* H adsorbed on clean Rh(111), coverage 1.3 nm⁻², reaction H(g) → H(surface), surface unit cell of 0.75 nm²: r2SCAN+rVV10 (remark: this method missed its lab check; its electronic state is in doubt; r2SCAN+rVV10's magnetism here may be an artefact) mean reaction energy (from zero up to this coverage) -2.97 eV
* initially clean rutile SnO2(110) with 7.0 O atoms per nm² each replaced by 2 Cl atoms, reaction O(surface) + Cl2(g) → 2 Cl(surface) + 1/2 O2(g), surface unit cell of 1.29 nm²: rev-vdW-DF2//r2SCAN+rVV10 (remark: not checked against measurements; a rebuilt layer, which a real surface needn't reach; sensitive to the slab's thickness) mean reaction energy (from zero up to this coverage) -0.13 eV
* initially bare GaN(10-10), after replacing 4.1 N per nm² by 3 Cl each, reaction N(surface) + 3/2 Cl2(g) → 3 Cl(surface) + 1/2 N2(g), surface unit cell of 0.99 nm²: RPBE//r2SCAN+rVV10 (remark: not checked against measurements; a rebuilt layer, which a real surface needn't reach) mean reaction energy (from zero up to this coverage) -4.39 eV
* H adsorbed on clean Al(111), coverage 3.6 nm⁻², reaction 1/2 H2(g) → H(surface), surface unit cell of 0.83 nm²: RPBE//r2SCAN+rVV10 (remark: r2SCAN+rVV10 missed its lab check) mean reaction energy (from zero up to this coverage) 0.37 eV, mean reaction energy (from 1.2 per nm² up to this coverage) 0.38 eV
* hydroxylated (0001) surface of α-Al2O3 (15.3 bridging OH per nm²) after OH-to-Br exchange of 5.1 per nm², reaction OH(surface) + HBr(g) → Br(surface) + H2O(g), surface unit cell of 1.37 nm²: HSE06//r2SCAN+rVV10 (remark: not checked against measurements; a rebuilt layer, which a real surface needn't reach) mean reaction energy (from zero up to this coverage) 0.35 eV, mean reaction energy (from 0.7 per nm² up to this coverage) 0.36 eV
* Cl adsorbed on clean Pt(111), coverage 1.2 nm⁻², reaction Cl(g) → Cl(surface), surface unit cell of 0.80 nm²: RPBE//r2SCAN+rVV10 (remark: r2SCAN+rVV10 missed its lab check; r2SCAN+rVV10's magnetism here may be an artefact) mean reaction energy (from zero up to this coverage) -2.18 eV
* hydroxylated wurtzite ZnO(0001), with 5.6 bridging OH per nm², after replacing 3.7 OH per nm² by Br, reaction OH(surface) + HBr(g) → Br(surface) + H2O(g), 1.08 nm² cell: rev-vdW-DF2//r2SCAN+rVV10 (remark: not checked against measurements; the polar slab has an unscreened field) mean reaction energy (from zero up to this coverage) -1.23 eV, mean reaction energy (from 1.9 per nm² up to this coverage) -1.15 eV
* initially bare GaAs(110), after adsorbing 4.4 Cl per nm², reaction HCl(g) → Cl(surface) + 1/2 H2(g), 1.35 nm² cell: r2SCAN+rVV10 (remark: this method missed its lab check on metals; a rebuilt layer, which a real surface needn't reach) mean reaction energy (from zero up to this coverage) -0.97 eV
* initially bare amorphous InGaZnO4, after adsorbing 12.0 H per nm², reaction H(g) → H(surface), 1.16 nm² cell: rev-vdW-DF2//r2SCAN+rVV10 (remark: not checked against measurements; a rebuilt layer, which a real surface needn't reach; one patch of a glass that a learned potential made) mean reaction energy (from zero up to this coverage) -2.80 eV
* O-modified Cl:Si0.5Ge0.5(100)-(2×1) (1.6 O adsorbed per nm², initially one Cl per dimer atom), reaction 1/2 O2(g) → O(surface), surface unit cell of 1.23 nm²: r2SCAN+rVV10 (remark: this method missed its lab check on metals; a rebuilt layer, which a real surface needn't reach; one random arrangement of the alloy) mean reaction energy (from zero up to this coverage) -3.74 eV, mean reaction energy (from 0.8 per nm² up to this coverage) -3.77 eV
* HF/hydroxylated m-HfO2(001), θ(HF) = 3.8 nm⁻², bridging OH before adsorption 7.6 nm⁻², reaction HF(g) → HF(surface, split or whole), surface unit cell of 1.05 nm²: RPBE//r2SCAN+rVV10 (remark: not checked against measurements) mean reaction energy (from zero up to this coverage) -0.90 eV, mean reaction energy (from 1.9 per nm² up to this coverage) -0.82 eV
* Ge(111):H, one H on each top Ge atom, after substituting I for 7.2 H per nm², reaction H(surface) + 1/2 I2(g) → I(surface) + 1/2 H2(g), surface unit cell of 1.25 nm²: rev-vdW-DF2//r2SCAN+rVV10 (remark: r2SCAN+rVV10 missed its lab check on metals) mean reaction energy (from zero up to this coverage) -0.84 eV